Computed values

## NaTl2CrCl6 (P-3m1), (10-10) surface, 6.0 Å film
r²SCAN+SOC results
conduction band minimum below the vacuum level: 4.11 eV

## HgZnS$_2$ (#33), (010) surface, d$_{slab}$ = 15.9 Å
HISS results
conduction band minimum below the vacuum level: 4.20 eV

## SiTe (#164), isolated sheet, 1-layer slab
rVV10 results
conduction band minimum below the vacuum level: 3.85 eV

## AsSBr (P21/m), sheet, 1 layer
rVV10 results
conduction band minimum below the vacuum level: 4.96 eV

## CaGa$_2$SiN$_4$ (#121), (100) surface, d$_{slab}$ = 7.4 Å
TASK results
conduction band minimum below the vacuum level: 4.02 eV

## LaPtI, Te$_\text{I}$ center in a sheet, on 1 of 8 sublattice sites
r2SCAN meta-GGA results
remark: doubtful
conduction band minimum below the vacuum level: 4.86 eV

## AsSe2 (C2/m), sheet, 3 layers
HSE06+D3 results
conduction band minimum below the vacuum level: 4.08 eV

## InGaTe$_3$ (#5), (100) surface, d$_{slab}$ = 6.4 Å
HISS+SOC results
conduction band minimum below the vacuum level: 4.65 eV

## K$_2$SCl$_4$Br$_2$ (#87), (101) surface, d$_{slab}$ = 17.0 Å
DFT (PBEsol) results
conduction band minimum below the vacuum level: 4.42 eV

## Cs$_2$PdH$_4$ (#136), (100) surface, d$_{slab}$ = 15.3 Å
DFT-LDA results
conduction band minimum below the vacuum level: 1.65 eV

## PbF$_3$, (001)-cut slab, t ≈ 9 Å, outermost F atoms replaced with Br
r2SCAN meta-GGA results
conduction band minimum below the vacuum level: 5.06 eV

## MgPb$_2$SSe$_2$ (#44), (100) surface, d$_{slab}$ = 4.1 Å
r²SCAN+SOC results
conduction band minimum below the vacuum level: 2.94 eV

## KCaBrI$_2$ (#11), (010) surface, d$_{slab}$ = 4.6 Å
HSE03 results
conduction band minimum below the vacuum level: 2.22 eV

## Cs$_2$RbMnO$_4$ (#44), (100) surface, d$_{slab}$ = 15.7 Å
r²SCAN+rVV10 results
conduction band minimum below the vacuum level: 1.56 eV

## Pb$_5$SSe$_4$ (#87), (110) surface, d$_{slab}$ = 13.6 Å
r2SCAN meta-GGA results
conduction band minimum below the vacuum level: 3.54 eV

## SiTe$_2$ (#14), isolated sheet, 1-layer slab
DFT (PBEsol) results
conduction band minimum below the vacuum level: 3.69 eV